DFT results

Task: estimate the DFT-r2SCAN result for Y4NiAl12 in Im-3m.
Answer: calculated VBM–CBM gap 0.00 eV

Q: What does DFT-HSE06 give for Bi2ZnSnO6 in P21/c?
A: The calculated VBM–CBM gap is 4.03 eV.

Task: estimate the DFT-HSE06 result for PdVTe4 in Cm.
Answer: calculated VBM–CBM gap 0.00 eV

Task: estimate the DFT-HSE06 result for Li4Y3ScS8 in R-3m.
Answer: calculated VBM–CBM gap 2.74 eV

Q: What does DFT-r2SCAN give for LaPt2Sn2 in No. 11?
A: The calculated VBM–CBM gap is 0.00 eV.

Q: What does DFT-r2SCAN give for Ra2AcIrO6 in No. 148?
A: The calculated VBM–CBM gap is 0.00 eV.

Task: estimate the DFT-HSE06 result for C10H16N2S2 in C2/c.
Answer: calculated VBM–CBM gap 4.05 eV

Q: What does DFT-HSE06 give for Sr2Zn3As2O2 in No. 139?
A: The calculated VBM–CBM gap is 1.50 eV.

Task: estimate the DFT-r2SCAN result for BiZr4N2S in No. 187.
Answer: calculated VBM–CBM gap 0.00 eV

Task: estimate the DFT-r2SCAN result for AgCuPdO4 in No. 74.
Answer: calculated VBM–CBM gap 0.00 eV

Task: estimate the DFT-r2SCAN result for MoMnFeAl in No. 99.
Answer: calculated VBM–CBM gap 0.00 eV

Q: What does DFT-HSE06 give for AlRuIrO6 in P-31c?
A: The calculated VBM–CBM gap is 0.59 eV.